At the PBEsol on r²SCAN geometries level, vacancy-mediated migration of Sn in tantalum disilicide (TaSi2) (P6222, no. 180) (Si-site substitutional–vacancy pair, vacancy also on the Si site) (remark: the same calculation in r2SCAN missed its lab check) shows a diffusion activation energy at constant vacancy concentration of 0.59 eV.
At the RPBE on r²SCAN geometries level, Nb migration by the vacancy mechanism in Ni3Si (Pm-3m) (on Ni's site, paired with a vacancy of Ni) (remark: the same calculation in r2SCAN missed its lab check; an upper bound) shows a diffusion activation energy at constant vacancy concentration of 0.54 eV.
According to r²SCAN, vacancy-mediated migration of Os in AlTiN2 (I41/amd, no. 141) (ordered-alloy cell, substitutional defect at N as a complex with a N monovacancy) (remark: this method missed its lab check) has a diffusion activation energy at constant vacancy concentration of 2.31 eV.
At the r²SCAN level, vacancy-mediated migration of Ag in titanium disilicide (TiSi2) (Cmcm, no. 63) (replacing silicon, paired with a silicon vacancy, with a < c < b) (remark: this method missed its lab check) shows a diffusion activation energy at constant vacancy concentration of 1.04 eV.
According to r²SCAN, vacancy-mediated migration of Ge in hafnium monocarbide (HfC) (Fm-3m, no. 225) (C-site substitutional–vacancy pair, vacancy also on the C site) (remark: this method missed its lab check) has a diffusion activation energy at constant vacancy concentration of 3.47 eV.
At the PBEsol on r²SCAN geometries level, Mn migration by the vacancy mechanism in Ru2Al3 (I4/mmm) (on Ru's site, paired with a vacancy of Ru) (remark: the same calculation in r2SCAN missed its lab check; an upper bound) shows a diffusion activation energy at constant vacancy concentration of 3.20 eV.
According to PBEsol on r²SCAN geometries, Pt migration by the vacancy mechanism in V2AlC (P63/mmc) (on Al's site, paired with a vacancy of Al) (remark: the same calculation in r2SCAN missed its lab check) has a diffusion activation energy at constant vacancy concentration of 1.02 eV.
At the RPBE on r²SCAN geometries level, La migration by the vacancy mechanism in WC (P-6m2) (on W's site, paired with a vacancy of W) (remark: the same calculation in r2SCAN missed its lab check; may not be converged with the cell's size) shows a diffusion activation energy at constant vacancy concentration of 2.42 eV.
At the r²SCAN level, vacancy-mediated migration of Ru in rhodium aluminide (RhAl) (Pm-3m, no. 221) (begun from Ru on an Al site and an Al vacancy, lowest pair configuration with Ru relocated to an Rh site) (remark: this method missed its lab check; an upper bound) shows a diffusion activation energy at constant vacancy concentration of 2.04 eV.
At the r²SCAN level, vacancy-mediated migration of Be in iridium dioxide (IrO2) (P42/mnm, no. 136) (Ir-site substitutional–vacancy pair, vacancy also on the Ir site) (remark: this method missed its lab check; a structure wasn't relaxed in its final electronic state; a lower path may be missing) shows a diffusion activation energy at constant vacancy concentration of 3.74 eV.
According to optB86b-vdW on r²SCAN geometries, Bi migration by the vacancy mechanism in ZrC (Fm-3m) (on Zr's site, paired with a vacancy of Zr) (remark: the same calculation in r2SCAN missed its lab check; an upper bound; a lower path may be missing) has a diffusion activation energy at constant vacancy concentration of 2.72 eV.
According to optB86b-vdW on r²SCAN geometries, Os migration by the vacancy mechanism in TiC (Fm-3m) (on C's site, paired with a vacancy of C) (remark: the same calculation in r2SCAN missed its lab check; an upper bound) has a diffusion activation energy at constant vacancy concentration of 1.13 eV.